Calculated properties

At the r2SCAN level, Au2ZnSb (space group R-3m) shows an interband part of Im ε(ω) at a photon energy of 0.5 eV of 65, an interband part of Im ε(ω) at a photon energy of 0.75 eV of 53, an interband part of Im ε(ω) at a photon energy of 1 eV of 48, an interband part of Im ε(ω) at a photon energy of 1.25 eV of 40, an interband part of Im ε(ω) at a photon energy of 1.5 eV of 30 and an interband part of Im ε(ω) at a photon energy of 2 eV of 20. According to r2SCAN, TiVAu (space group P4/nmm) has an interband part of Im ε(ω) at a photon energy of 3 eV of 21 and an interband part of Im ε(ω) at a photon energy of 5 eV of 10. According to r2SCAN, Ni2PdGa (space group P4/mmm) has an interband part of Im ε(ω) at a photon energy of 0.5 eV of 35, an interband part of Im ε(ω) at a photon energy of 0.75 eV of 57, an interband part of Im ε(ω) at a photon energy of 1 eV of 49, an interband part of Im ε(ω) at a photon energy of 1.25 eV of 48, an interband part of Im ε(ω) at a photon energy of 1.5 eV of 46 and an interband part of Im ε(ω) at a photon energy of 2 eV of 26. According to r²SCAN+rVV10, Eu2Cd2As3 (space group C2/m) has an interband part of Im ε(ω) at a photon energy of 3 eV of 12 and an interband part of Im ε(ω) at a photon energy of 5 eV of 9.6.